| Compound | Symmetry | Theory | Average electron effective mass [m_e] |
|---|---|---|---|
| monoclinic CdSnZnO3 | P2_1/m, no. 11 | HISS | 0.46 |